Simulation summary

An As-on-Si substitution complexed with an O monovacancy in low quartz (O2Si) (total magnetic moment 1 μB for q = 0 and 0 μB for q = -1) was studied in r2SCAN, where its mass-weighted displacement ΔQ between the charge states (0/-1) equals 4.37 amu^½ Å and its largest displacement of an atom between the charge states (0/-1) equals 0.37 Å.

Within HSE06 on r2SCAN geometries, an O atom (bonded to 3 In and 1 Zn at 2.02 to 2.30 Å) in low-density amorphous InGaZnO4 (5.53 g/cm³) (quenched sample no. 7, free of defects) (remark: such values missed their lab check; a learned potential made the glass) is found to have a quadrupole coupling C_Q of ¹⁷O of 2.20 MHz.

a Si vacancy near the HfO2/Si(001) interface (at a depth of 3.1 Å in the Si from interface 1, between its upper (001) surface and HfO2, site bound to 4 Si) was studied in r2SCAN (remark: one site in one model; shallow levels aren't counted; includes a wider rearrangement of the stack; the carrier is trapped on other atoms nearby), where its stable charge with the Fermi level at the VBM of Si equals 2 e and its stable charge with the Fermi level at the CBM of Si equals 0.00 e.

Within RPBE//r2SCAN+rVV10, the reaction Si-H* + HfCl4 → Si-HfCl3* + HCl (ligand exchange on a hydrogen-ended surface) on 2×1-reconstructed Si(100) with each dimer atom terminated by one H (surface cell area 1.18 nm²) (remark: not checked against measurements) is found to have an activation barrier (from the adsorbed state) of 1.70 eV, a transition-state energy (relative to the separated reactants) of 2.22 eV, a reverse barrier (from the adsorbed products) of 0.19 eV and an overall barrier (largest rise from any state to a later one, desorption included) of 2.22 eV.

Within PBEsol, a Cl-on-Si substitution in RhSi (space group No. 62) (remark: not checked against measurements) is found to have a formation energy relative to that of Cl's most stable site (extreme Rh-rich limit, where a native defect costs no energy) of 0.00 eV, a formation energy relative to that of Cl's most stable site (extreme Si-rich limit, where a native defect costs no energy) of 1.71 eV and a formation energy relative to that of Cl's most stable site (chemical potentials midway between their two extremes) of 0.00 eV.

Within rev-vdW-DF2, RhF5/RhAl(110) with mixed Al/Rh termination is found to have a shortest bond from adsorbate Rh to surface Rh of 2.51 Å, a shortest bond from adsorbate F to surface Al of 1.75 Å and a longest Rh-F bond length within the adsorbate of 2.34 Å.

An S atom (in SH; bonded to H, and to Zr of the surface) of reacted H2S (split into SH (on Zr) and H (on O)) on clean monoclinic ZrO2(-111) slab (adsorbate coverage of 0.75 per nm²) was studied in r2SCAN ΔSCF on r2SCAN+rVV10 geometries (remark: not checked against measurements; other products may be lower), where its core-level S 2p3/2 binding-energy shift (relative to S bonded to 2 H in gaseous H2S) equals -3.59 eV, its initial-state part of the S 2p3/2 shift (relative to S bonded to 2 H in gaseous H2S) equals -0.99 eV and its final-state (screening) part of the S 2p3/2 shift (relative to S bonded to 2 H in gaseous H2S) equals -2.60 eV.

Within rev-vdW-DF2, the band of the C-H stretch of CH bonded to three Si (one mode per cell) at the reacting site after the step SiH4(g) → SiH3* + H* (at an atom of a step's edge and the lower terrace's nearest (bare Si and bare C); with very narrow terraces) on otherwise H-covered 4H-SiC(000-1) with bilayer steps (2.6 nm² cell) (remark: not checked against measurements; the product may have lower forms) is found to have an infrared intensity (per cell, field normal to the surface) of 0.0 km/mol.

Within PBEsol, the hcp Ru(0001) / C11b WSi2(110) junction (listed bottom to top, 3:1 surface-cell match, strain ≤ 2%, close-packed rows parallel) (remark: the same calculation in r2SCAN missed its lab check; an idealized interface) is found to have a work of adhesion (between the lower Ru and the upper WSi2) of 5.23 J/m².

the gas-phase dissociative electron attachment e⁻ + Si2H3 → SiH2 + SiH⁻ (parent molecule: disilenyl radical) was studied in ωB97M-V//ωB97X-D3(BJ) (remark: not checked against measurements), where its thermochemical threshold energy at 0 K equals 1.21 eV.

SiH3Cl adsorbate on NH2/NH-terminated β-Si3N4(0001) (6.0 NH2 nm⁻², 6.0 NH nm⁻²) (non-dissociative adsorption, θ = 0.67 nm⁻²) was studied in r2SCAN+rVV10, where its shortest nonbonded distance from adsorbate Si to surface N equals 2.79 Å, its largest change in Si-Cl bond length on adsorption equals 0.048 Å and its largest change in Si-H bond length on adsorption equals -0.019 Å.

Within r2SCAN+rVV10, the reaction O-H* + HfCp(OMe)3 → O-Hf(C5H5)(OMe)2* + MeOH (HfCp(OMe)3 = (cyclopentadienyl)trimethoxohafnium) on W native oxide, modeled as a-WO3 with 4.1 OH/nm² (1.46 nm² surface unit cell) (remark: not checked against measurements; one patch of a glass that a learned potential made) is found to have a reaction energy (from the separated reactants to the adsorbed products) of -1.91 eV, a reaction energy (from the separated reactants to the separated products) of -1.77 eV and a desorption energy of the gaseous product of 0.14 eV.

Within HSE06, a regular O atom (as a self-trapping site) near the interface of amorphous HfO2 on amorphous In3GaZn2O8 (5.3 Å into the amorphous HfO2 from interface 2, at a site bonded to 2 Hf, Fermi level at the VBM of amorphous In3GaZn2O8) (remark: one site in one model; not checked against measurements) is found to have a formation energy from the neutral site as built (charge 0) of 0.00 eV.

Within LAK on r2SCAN geometries, 4H-SiC (P63mc) with Bi on 2.78% of the C sites (1.3×10²¹ cm⁻³) (periodic array of neutral dopants, site beside 4 Si (hexagonal), at the undoped r2SCAN lattice, site symmetry 3m, no spin-orbit coupling) (remark: not checked against measurements; another form is close in energy, and other methods may prefer it; its carriers are neither clearly free nor bound; the valence band edge is ill-defined) is found to have a theoretical mean energy of the second-lowest minority-spin impurity band in the gap (above the valence band edge) of 0.74 eV, a theoretical bottom of the second-lowest minority-spin impurity band in the gap (above the valence band edge) of 0.37 eV, a theoretical top of the second-lowest minority-spin impurity band in the gap (above the valence band edge) of 1.03 eV, a filling of the second-lowest minority-spin impurity band in the gap of 100 %, a share on Bi of the second-lowest minority-spin impurity band in the gap of 32 % and a share on Bi's neighbors of the second-lowest minority-spin impurity band in the gap of 15 %.

Sb-for-W substitution in a freestanding 2H-phase WSe2 monolayer was studied in r2SCAN+rVV10 (remark: such values missed their lab check), where its transition level above valence band (+1/0) equals -0.03 eV, its transition level below conduction band (+1/0) equals 1.73 eV, its transition level relative to the vacuum level (+1/0) equals -5.38 eV, its transition level above valence band (0/-1) equals 0.88 eV, its transition level below conduction band (0/-1) equals 0.82 eV and its transition level relative to the vacuum level (0/-1) equals -4.47 eV.

Within B3LYP-D4/C-PCM with no outer waters, aqueous [Ru(C2O4)(H2O)4]⁺ (octahedral, doublet, ligand bound by 2 carboxyl O; ligand, in any protonation state: oxalate) is found to have a shortest bond length from Ru to the ligand's carboxyl O of 2.002 Å, a longest bond length from Ru to the ligand's carboxyl O of 2.013 Å, a shortest bond length from Ru to water of 2.041 Å and a longest bond length from Ru to water of 2.109 Å.